{"formula": "β-manganese dioxide", "sg": "P42/mnm, No. 136", "case": "+2.4% (001) biaxial strain", "xc": "PBEsol", "strain perpendicular to the (001) plane [%]": -1.585}
{"formula": "orthorhombic Cu2HgSiTe4", "sg": "Aem2, No. 39", "xc": "r2SCAN", "mass density [g/cm^3]": 6.399, "avg. NN distance r_NN [Å]": 2.595, "lattice constant a [Å]": 8.636, "b lattice parameter [Å]": 8.564, "unit cell dimension c [Å]": 12.16, "expt.": "Cu2HgSiTe4 (tetragonal, I-42m): density = 6.5416 g/cm³ (calculated from X-ray cell)"}
{"formula": "copper tin oxide CuSn3O4", "case": "ultrathin sheet", "xc": "PBEsol+D3", "density of electronic states g(E) within roughly 0.2 eV on either side of the Fermi level [states/eV per atom]": 0.262, "largest on-site spin moment [μB]": 0.028}
{"formula": "cubic lanthanum aluminum nitride La3AlN", "sg": "Pm-3m, No. 221", "case": "in the unit cell of Er3AlN", "xc": "PBEsol", "computed VBM–CBM gap [eV]": 0.00}
{"formula": "SnS2 (tin(IV) sulfide)", "case": "ultrathin sheet, biaxially strained in plane by +3%", "xc": "PBE", "remark": "without LO-TO splitting", "maximum zone-center phonon frequency (no LO-TO splitting) [1/cm]": 324}
{"formula": "hexagonal indium copper gallium oxide InCuGa2O4", "sg": "P-6m2, No. 187", "xc": "PBE", "remark": "without LO-TO splitting", "maximum zone-center phonon frequency (no LO-TO splitting) [1/cm]": 682}
{"formula": "rhombohedral hafnium titanium niobium nitride Hf2Ti2NbN5", "sg": "R3m, No. 160", "xc": "PET-OMat-S (machine-learned potential)", "lowest Γ-point phonon frequency excluding acoustic modes (imaginary reported as negative) [1/cm]": 93.12}
{"formula": "orthorhombic Cr2OTeBr2", "sg": "Pmm2, No. 25", "xc": "r²SCAN+rVV10", "density of electronic states g(E) within roughly 0.2 eV on either side of the Fermi level [states/eV per atom]": 0.437, "near-E_F spin polarization [%]": 90.37, "largest on-site spin moment [μB]": 3.759}
{"formula": "rhombohedral MgBr2 (magnesium bromide)", "sg": "R-3m, No. 166", "xc": "GW (G₀W₀@PBEsol)", "computed VBM–CBM gap [eV]": 6.50, "expt.": "MgBr2 (P-3m1): band gap = 8.2 eV"}
{"formula": "HfTiO4", "sg": "C2/m", "xc": "SevenNet-0 (machine-learned potential)", "volume [Å³/atom]": 13.0}
{"formula": "Sb4SeTe5", "sg": "Cm", "xc": "PET-OMat-S+D3(BJ) (machine-learned potential)", "formation energy per atom [eV/atom]": -0.10}
{"formula": "hexagonal PdGe (palladium monogermanide)", "sg": "P63/mmc, No. 194", "case": "starting from the wurtzite structure", "xc": "PBEsol", "remark": "doubtful", "density of electronic states g(E) within roughly 0.2 eV on either side of the Fermi level [states/eV per atom]": 0.582, "⟨v_F⟩ [10⁵ m/s]": 6.528}